Calculated properties

S (P3121) | RPBE+D3 (remark: doubtful: it relaxed to a cell whose proportions differ from the given one's by over 8%) | incompressibility 13 GPa; vs observed: S (Fddd): bulk modulus = 7.8 GPa (298 K)